First-principles data

1. C11b Cr2Al, +1% uniaxial strain along [100]: r²SCAN atomic volume 12 A^3/atom
2. Lu3Cu2AgO6 (C2/m): TASK electron effective mass 0.66 m_e
3. Ag2ZnGeS3Te (Cm, #8): GGA-PBEsol (remark: without LO-TO splitting) ω_max(Γ) 356 cm^-1
4. CuSc2O (R3m, #160): LDA (remark: doubtful: it includes the strain energy of another functional's geometry) heat of formation -1.6 eV/atom